First-principles data

compound & space group & system & method & remark & result \\
\hline
β-silicon nitride & P6_3/m & (Mg(Si)–Si(N)) defect complex, charge 0, spin 1/2, on the N site with 3 Si at a mean 1.73 Å, about Cs symmetry, nucleus: Mg with 3 N at 2.12 to 2.18 Å and 1 Si at 2.45 Å, part of the defect, 2.53 Å from the atom with the most spin & r²SCAN on HSE06 geometries & - & e²qQ/h for ²⁵Mg -17.2 MHz; ∫(ρ↑ − ρ↓) dV over the atom's Voronoi cell 0.133 electrons \\
magnesium oxide (MgO) & Fm-3m & (B(Mg)–B(Mg)) defect complex, charge -1, spin 1/2, about C2v symmetry, nucleus: Mg with 6 O at 1.91 to 2.14 Å, 4.4 Å from the atom with the most spin, mean of 2 alike & PBEsol on HSE06 geometries & - & e²qQ/h for ²⁵Mg -13.6 MHz; ∫(ρ↑ − ρ↓) dV over the atom's Voronoi cell 0.008 electrons \\
cubic boron nitride & - & (C(B)–Mg(B)) defect complex, charge -1, spin 1/2, about C1 symmetry, nucleus: Mg with 4 N at 1.82 to 1.84 Å, part of the defect, 2.61 Å from the atom with the most spin & DD-PBE0 on HSE06 geometries & this charge is never the stable one & e²qQ/h for ²⁵Mg -4.46 MHz; ∫(ρ↑ − ρ↓) dV over the atom's Voronoi cell 0.005 electrons \\
C & Fd-3m & Mg on C's site next to O on C's site, charge -1, spin 1/2, about Cs symmetry, nucleus: Mg with 1 O at 1.75 Å and 10 C at 1.84 to 2.56 Å, part of the defect, 2.55 Å from the atom with the most spin & PBEsol on HSE06 geometries & - & e²qQ/h for ²⁵Mg 14.5 MHz; ∫(ρ↑ − ρ↓) dV over the atom's Voronoi cell 0.011 electrons \\
wurtzite GaN & P63mc & Fe on Ga's site next to Mg on Ga's site, charge 0, spin 2, about Cs symmetry, nucleus: Mg with 4 N at 2.02 to 2.14 Å, part of the defect, 3.15 Å from the atom with the most spin & HSE06 & - & e²qQ/h for ²⁵Mg 9.23 MHz; η_Q 0.41; ∫(ρ↑ − ρ↓) dV over the atom's Voronoi cell -0.001 electrons; PAW-sphere s spin population of the atom 0.002 electrons; l = 1 component of the spin population in the atom's PAW sphere -0.001 electrons; d-orbital spin population in the atom's PAW sphere -0.001 electrons \\
monoclinic gallium oxide & - & (Fe(Ga)–Mg(Ga)) defect complex, charge -1, spin 5/2, on the Ga site with 6 O at a mean 2.00 Å and the Ga site with 6 O at a mean 2.00 Å, about C1 symmetry, nucleus: Mg with 6 O at 2.00 to 2.14 Å, part of the defect, 3.01 Å from the atom with the most spin & r²SCAN on HSE06 geometries & - & e²qQ/h for ²⁵Mg 4.17 MHz; ∫(ρ↑ − ρ↓) dV over the atom's Voronoi cell 0.003 electrons \\
monoclinic hafnium oxide & P2_1/c & (Mg(Hf)–Ta(Hf)) defect complex, charge 0, spin 1/2, about C1 symmetry, nucleus: Mg with 6 O at 2.01 to 2.25 Å, part of the defect, 2.16 Å from the atom with the most spin & HSE06 & this charge is never the stable one & e²qQ/h for ²⁵Mg 4.27 MHz; η_Q 0.54; ∫(ρ↑ − ρ↓) dV over the atom's Voronoi cell -0.003 electrons; PAW-sphere s spin population of the atom -0.001 electrons; l = 1 component of the spin population in the atom's PAW sphere -0.001 electrons \\
wurtzite ZnO & P63mc & Cu on Zn's site next to Mg on Zn's site, charge 0, spin 1/2, about C1 symmetry, nucleus: Mg with 4 O at 1.95 to 1.97 Å, part of the defect, 3.24 Å from the atom with the most spin & r²SCAN on HSE06 geometries & - & e²qQ/h for ²⁵Mg 1.20 MHz; ∫(ρ↑ − ρ↓) dV over the atom's Voronoi cell -0.001 electrons \\